Calculations on a Ga atom (neighbours O at 1.85, 1.87 and 1.91 Å; H at 1.54 Å; nearest metal Ga at 3.02 Å; 1.54 Å from the defect) at interstitial H (charge -1; as H on metal; nearest metals Ga at 1.5 Å, Ga at 2.2 Å, Ga at 2.7 Å, Ga at 2.8 Å and Ga at 2.9 Å) in Ga₂O₃ in the amorphous phase with LAK on r2SCAN geometries (remark: such values missed their lab check; a learned potential made the glass; usually not the lowest form at this charge) yield a quadrupole coupling C_Q of ⁷¹Ga of 23.4 MHz and a field-gradient asymmetry η of 0.83.
Calculations on a Ga atom (bonded to 5 O; 3.34 Å from the defect) at an O vacancy holding one H (charge -1; as H on metal; the missing O was bonded to 1 In and 2 Ga; nearest metals In at 1.8 Å, Ga at 1.8 Å, Ga at 2.4 Å, Ga at 3.2 Å and Ga at 3.3 Å) in amorphous indium gallium zinc oxide with an atomic ratio of In:Ga:Zn = 1:4:1 with HSE06 on r2SCAN geometries (remark: such values missed their lab check; a learned potential made the glass; metals trap two of the electrons, and in HSE06 such forms are almost never as stable as charge +1; the sign means little, as η is near 1) yield a quadrupole coupling C_Q of ⁷¹Ga of -4.7 MHz.
Calculations on a Ga atom (bonded to 4 O; 3.50 Å from the defect) at an O vacancy with one H 2.2 Å away (charge -1; as H on metal; the missing O was bonded to 1 Ga and 3 Zn; the metals nearest to the vacant site are Ga at 1.5 Å, Zn at 1.7 Å, Zn at 1.8 Å, Zn at 2.0 Å and Ga at 3.3 Å) in amorphous gallium-zinc oxide (1:1 Ga:Zn) with r²SCAN (remark: such values missed their lab check; a learned potential made the glass; metals trap two of the electrons) yield a quadrupole coupling C_Q of ⁷¹Ga of 13.3 MHz and a field-gradient asymmetry η of 0.50.
With HSE06 on r2SCAN geometries, we obtain for a Ga atom (bonded to 5 O at 1.85 to 2.05 Å) in amorphous gallium-zinc oxide (5:1 Ga:Zn) (pristine structure from quench run 5) (remark: such values missed their lab check; a learned potential made the glass) a quadrupole coupling C_Q of ⁷¹Ga of -18.4 MHz.
With r²SCAN, we obtain for a Ga atom (bonded to 4 O; 3.57 Å from the defect) at an O vacancy holding two H (charge +2; as one H on metal and a hydroxyl; the missing O was bonded to 2 Ga and 2 Zn; nearest metals Ga at 1.7 Å, Ga at 2.3 Å, Zn at 2.4 Å, Zn at 2.5 Å and Ga at 3.5 Å) in amorphous gallium-zinc oxide (2:1 Ga:Zn) (remark: such values missed their lab check; a learned potential made the glass) a quadrupole coupling C_Q of ⁷¹Ga of -19.2 MHz and a field-gradient asymmetry η of 0.83.
With HSE06 on r2SCAN geometries, we obtain for a Ga atom (bonded to 4 O; 3.96 Å from the defect) at an O vacancy (charge 0; the missing O was bonded to 1 In and 2 Ga; nearest metals Ga at 1.3 Å, Ga at 1.4 Å, In at 2.6 Å, Ga at 3.3 Å and In at 3.7 Å) in amorphous indium-gallium oxide (1:5 In:Ga) (remark: such values missed their lab check; a learned potential made the glass; the sign means little, as η is near 1) a quadrupole coupling C_Q of ⁷¹Ga of 16.1 MHz.
Calculations on a Ga atom (bonded to 4 O at 1.81 to 1.88 Å) in amorphous indium-gallium oxide (1:2 In:Ga) (pristine structure from quench run 3) with r²SCAN (remark: such values missed their lab check; a learned potential made the glass) yield a quadrupole coupling C_Q of ⁷¹Ga of 11.3 MHz and a field-gradient asymmetry η of 0.33.